{"compound": "amorphous SiO2 with 4.1 OH/nm²", "system": "reaction O-H* + Cu(dmap)2 → O-Cu(dmap)* + Hdmap (Cu(dmap)2 = bis(1-dimethylamino-2-propoxo)copper), 10 Pa gas pressure, 1.45 nm² cell", "method": "transition-state theory on rev-vdW-DF2//r2SCAN+rVV10", "remark": "not checked against measurements; one patch of a glass that a learned potential made; the slab has a lower form", "Ea for desorption of the gaseous product (Arrhenius, 250 °C) [eV]": 0.77, "base-10 logarithm of the product desorption rate constant in s⁻¹ at 250 °C": 11.8}
{"compound": "amorphous Al2O3 with 7.2 OH per nm²", "system": "MoO2Cl2 adsorbed on a full inhibitor layer of (dimethylamino)dimethyl(3,3,3-trifluoropropyl)silane (bound by SiMe2(C2H4CF3)(NMe2) + H* → SiC5H10F3* + C2H7N; 1.8 per nm²), less one molecule per cell,, 1.11 nm² cell", "method": "transition-state theory on r2SCAN+rVV10", "remark": "not checked against measurements; one patch of a glass that a learned potential made; the slab has a lower form; with estimated vibrations", "Arrhenius activation energy of molecular desorption at 400 °C [eV]": 1.51, "log10 of the desorption prefactor of the molecularly adsorbed species in s⁻¹ at 400 °C": 17.8, "common logarithm of k_des in s⁻¹ for the molecularly adsorbed species leaving intact at 250 °C": 3.2, "common logarithm of k_des in s⁻¹ for the molecularly adsorbed species leaving intact at 400 °C": 6.4, "common logarithm of k_des in s⁻¹ for the molecularly adsorbed species leaving intact at 550 °C": 8.5}
{"compound": "bare cubic TaN(100), distorted", "system": "pentakis(dimethylamido)tantalum adsorbed on a full inhibitor layer of aniline (bound by aniline → C6H6N* + ½ H2; 3.9 per nm²), less one molecule per cell,, 1.54 nm² cell", "method": "transition-state theory on optB88-vdW//r2SCAN+rVV10", "remark": "not checked against measurements; its electronic state is in doubt; the ideal slab's distortion is peculiar to this cell; with estimated vibrations", "Arrhenius activation energy of molecular desorption at 250 °C [eV]": 1.18, "common logarithm of k_des in s⁻¹ for the molecularly adsorbed species leaving intact at 150 °C": 5.6, "common logarithm of k_des in s⁻¹ for the molecularly adsorbed species leaving intact at 250 °C": 8.3, "common logarithm of k_des in s⁻¹ for the molecularly adsorbed species leaving intact at 350 °C": 10.1}
{"compound": "tungsten (110) surface with an ordered (2×1) oxygen adlayer in three-fold hollows at half-monolayer coverage", "system": "reaction MoCl5 → MoCl4* + Cl* at a full inhibitor layer of aniline (bound by aniline → C6H6N* + ½ H2; 3.5 per nm²), less one molecule per cell,, slab cell with a surface area of 1.70 nm²", "method": "rev-vdW-DF2//r2SCAN+rVV10", "remark": "not checked against measurements; an unconfirmed saddle; its electronic state is in doubt", "ETS relative to the separated reactants [eV]": -1.53, "activation barrier from the adsorbed state [eV]": 0.39}
{"compound": "clean (0001) facet of Ru", "system": "reaction [C4H11O3Si]H* + Hf(NMe2)4 → [C4H11O3Si]Hf(NMe2)3* + HNMe2 (Hf(NMe2)4 = tetrakis(dimethylamido)hafnium) at a full inhibitor layer of butyltrihydroxysilane (bound by Si(nBu)(OH)3 → SiC4H11O3* + ½ H2; 5.1 per nm²), 10 Pa gas pressure, 1.57 nm² cell", "method": "transition-state theory on optB88-vdW//r2SCAN+rVV10", "remark": "not checked against measurements; an unconfirmed saddle; with estimated vibrations", "activation energy of the reaction from the adsorbed state, from the local Arrhenius slope at 250 °C [eV]": 1.45, "common logarithm of the forward reaction rate coefficient (per second, from the adsorbed state) at 250 °C": -5.4, "log10 of the reaction probability at 250 °C": -17.2}
{"compound": "(0001) surface of wurtzite CoO bearing 5.7 bridging OH groups per square nanometre, representing cobalt native oxide", "system": "bis(ethylcyclopentadienyl)ruthenium adsorbed on a full inhibitor layer of 3-hexyne (bound by hexyne + H* → C6H11*; 2.8 per nm²), less one molecule per cell,, slab cell with a surface area of 1.40 nm²", "method": "HSE06-D3(BJ)//r2SCAN+rVV10", "remark": "not checked against measurements", "E_ads of the molecule (negative = bound) [eV]": -0.92}
{"compound": "bare Mo(110)", "system": "reaction MoO2Br2 → MoOBr2* + O* at a full inhibitor layer of butanethiol (bound by BuSH → C4H9S* + ½ H2; 5.9 per nm²), 1.54 nm² cell", "method": "optB88-vdW//r2SCAN+rVV10", "remark": "not checked against measurements; from a constrained structure, not a true saddle; the inhibitors move aside, over an unknown barrier; the top may be a constrained point on the way into the layer", "ETS relative to the separated reactants [eV]": 1.67, "ETS(inhibited) − ETS(uninhibited), each at its best site [eV]": 6.62}
{"compound": "amorphous MoO3 surface bearing 4.1 OH groups per square nanometer, a model of the native oxide on Mo metal", "system": "reaction C4H12NSi* + H2O → C4H13NOSi + H* at a full inhibitor layer of bis(dimethylamino)dimethylsilane (bound by SiMe2(NMe2)2 + H* → SiC4H12N* + C2H7N; 2.0 per nm²), slab cell with a surface area of 1.46 nm²", "method": "rev-vdW-DF2//r2SCAN+rVV10", "remark": "r2SCAN+rVV10 missed its lab check on layers' densities and losses; from a constrained structure, not a true saddle; one patch of a glass that a learned potential made", "activation barrier from the adsorbed state [eV]": 0.62, "ETS relative to the separated reactants [eV]": -0.13}